DFT results

zinc titanium nitride (I-42d, tetragonal) | MACE-MPA-0 (machine-learned potential) (remark: without LO-TO splitting) | highest Γ-point phonon frequency 720 1/cm